DFT results

formula & space group & system & theory & remark & result \\
\hline
Fe$_{5}$Ni$_{3}$B$_{4}$ & No. 38 & point defect Fe$_{Ni}$ (q = 0) (next to 4 B, 5 Fe and 6 Ni), 36-atom simulation cell & DFT (r2SCAN) & - & average outward displacement of the defect's nearest neighbors 0.004 angstrom; largest atomic shift in the host crystal 0.030 angstrom \\
Ga5AlN4As2 & Cm & neutral As vacancy (next to 2 Al and 2 Ga), 36-atom cell, from the pure elements & DFT (PBEsol) & - & defect formation enthalpy ΔH$_{f}$ 0.04 eV \\
ScOsGe & P-62m & Si substituting for Ge (next to 6 Os and 3 Sc), 1 in 9 & MS-PBEl & - & density of states N(E) averaged over approximately E$_{F}$ ± 0.4 eV 0.275 states/eV per atom \\
CaRuCoAs2 & I-4m2 & (100) surface, 4.0 Å film & DFT (r2SCAN) & doubtful & work function φ 4.33 eV \\
Mo$_{8}$Ru(110) slab & No. 139 & 19.8 Å slab & r²SCAN+SOC & doubtful: it includes the strain energy of another functional's geometry & γ$_{surf}$ 3.07 J m-2 \\
HfTi$_{3}$C$_{3}$N & No. 160 & point defect Bi$_{Hf}$, 1 out of 4 & DFT (r2SCAN) & - & lattice constant a 3.134 angstrom; c lattice constant 30.67 angstrom; mean dopant-site bond length (CN = 6) 2.383 angstrom; change in average atomic volume 2.651 % \\
Pd$_{5}$S$_{2}$ & No. 15 & - & HSEsol & - & computed E$_{g}$ 0.00 eV \\
Pd$_{3}$In & No. 221 & point defect Au$_{In}$, 1 out of 8 & MACE-MPA-0 (machine-learned potential) & - & substitutional energy 1.56 eV \\